Computed values

Formula & Case & Functional & Remark & Energy of the initial state relative to the neutral passivated site alone and HCl in the gas [eV] & Energy of the transition state relative to the neutral passivated site alone and HCl in the gas [eV] & Energy of the final state relative to the neutral passivated site alone and HCl in the gas [eV] & Reaction energy from separated reactants to separated products [eV] \\
\hline
a Si dangling bond (backed by three O) near the interface of SiO2 on Si(001) (model 3) & 3.6 Å into the amorphous SiO2 from interface 2, total charge 0, reaction: Si-H + HCl → Si-Cl + H2 & r²SCAN & one path at one site in one model; not checked against measurements & -0.08 & 1.50 & -0.57 & -0.87 \\